When the gas-phase ligand exchange Ni(CH2CHCH2)Cp + SiH2I2 → NiCpI + SiH2ICH2CHCH2 is calculated with PBE0-D3(BJ)//ωB97X-D3(BJ) (remark: not checked against measurements; part of the path wasn't followed, so the barrier may be higher), the H(TS) − ΣH(isolated starting reactants) at 298 K for step 2 of 2 on the singlet path is 60.5 kJ mol⁻¹.

When the gas-phase formation of MoH2(O)2 and AlH2Br from MoH(O)2Br and AlH3 via ligand exchange is calculated with ωB97M-V//ωB97X-D3(BJ) (remark: not checked against measurements), the H(TS) − ΣH(isolated starting reactants) at 298 K for step 1 of 2 on the singlet path is -94.6 kJ mol⁻¹.

We ran PW6B95-D3(BJ)//ωB97X-D3(BJ) on the vapor-phase conversion of HfI4 and SiCl3 into HfI3 and SiCl3I by an abstraction mechanism (remark: the same calculation in ωB97M-V missed its lab check on activation energies; the saddle lies below the separated products; part of the path wasn't followed, so the barrier may be higher; strong spin-orbit coupling is left out) and found that its transition-state enthalpy at 298 K (relative to the separated reactants, doublet path) is 12.3 kJ/mol.

We ran PW6B95-D3(BJ)//ωB97X-D3(BJ) on the gas-phase reaction Hf(MeCp)2(CH3)2 + HOSiH2OSiH2OH → Hf(OSiH2OSiH2OH)(MeCp)2(CH3) + CH4 (path: direct proton transfer from the second OH; second reactant: a molecular model of a pair of neighbouring silanols; surface modeled: silica) (remark: not checked against measurements) and found that its H(TS) − ΣH(isolated starting reactants) at 298 K for step 1 of 2 on the singlet path is -1.5 kJ mol⁻¹.

We ran PW6B95-D3(BJ)//ωB97X-D3(BJ) on the gas-phase protolysis Pt(CH3)2CpCl + HCl → Pt(CH3)CpCl2 + CH4 (remark: the same calculation in ωB97M-V missed its lab check on activation energies) and found that its H(TS) − ΣH(isolated starting reactants) at 298 K for step 1 of 2 on the singlet path is 127.2 kJ mol⁻¹.

When the gas-phase formation of ReClF5 and Al(CH3)2F from ReF6 and Al(CH3)2Cl via ligand exchange is calculated with PBE0-D3(BJ)//ωB97X-D3(BJ) (remark: not checked against measurements; strong spin-orbit coupling is left out), the H(TS) − H(separated reactants) at 298 K, doublet path, step 2 of 2 is -10.9 kJ mol⁻¹.

We ran PW6B95-D3(BJ)//ωB97X-D3(BJ) (ωB97X-V for some structures) on the gas-phase ligand exchange Ru(C2H5)Cp(CO)2 + Al(CH3)3 → Ru(C2H5)(CH3)(CO)2 + Al(CH3)2Cp (remark: not checked against measurements; DFT didn't confirm the whole path) and found that its H(TS) − ΣH(isolated starting reactants) at 298 K for step 1 of 2 on the singlet path is 102.1 kJ mol⁻¹.

We ran PW6B95-D3(BJ)//ωB97X-D3(BJ) on the gas-phase reaction Ru(C2H5)Cp(CO)2 + Si(NH2)(OSiH3)3 → Ru(NHSi(OSiH3)3)Cp(CO)2 + C2H6 (second reactant: a molecular model of an amino group on oxide; surface modeled: silicon oxynitride) (remark: not checked against measurements) and found that its H(TS) − ΣH(isolated starting reactants) at 298 K for step 2 of 3 on the singlet path is 67.3 kJ mol⁻¹.

We ran ωB97M-V//ωB97X-D3(BJ) on the gas-phase reaction CoCp2 + Si(OCH3)(OSiH3)3 → Co(CH3O)Cp + Si(OSiH3)3(cyclo[CHCHCHCHCH]) (second reactant: a molecular model of a methoxy group; surface modeled: silica) (remark: not checked against measurements; another of the model's groups binds in the highest saddle, which may lie too low; spin-contaminated) and found that its H(TS) − H(separated reactants) at 298 K, doublet path, step 2 of 2 is 186.3 kJ mol⁻¹.

When the gas-phase silylation Ni(Me-amd)2 + Si2H6 → Ni(Me-amd)(SiH3) + SiH3N(C(CH3)(NCH3))(CH3) (Me-amd: N,N'-dimethylacetamidinate) is calculated with PW6B95-D3(BJ)//ωB97X-D3(BJ) (remark: not checked against measurements; spin-contaminated; a far lower saddle may exist), the H(TS) − ΣH(isolated starting reactants) at 298 K for step 2 of 2 on the singlet path is 24.5 kJ mol⁻¹.

When the gas-phase silylation Ni(CH2CHCH2)Cp + Si2Cl6 → Ni(SiCl3)Cp + SiCl3CH2CHCH2 is calculated with ωB97M-V//ωB97X-D3(BJ) (remark: not checked against measurements; a far lower saddle may exist), the H(TS) − ΣH(isolated starting reactants) at 298 K for step 1 of 2 on the singlet path is 127.7 kJ mol⁻¹.

When the gas-phase ligand exchange Co(EtCp)2 + AlH3 → CoH(EtCp) + AlH2(EtCp) is calculated with r2SCAN-D4//ωB97X-D3(BJ) (remark: not checked against measurements), the H(TS) − H(separated reactants) at 298 K, doublet path, step 1 of 2 is 15.9 kJ mol⁻¹.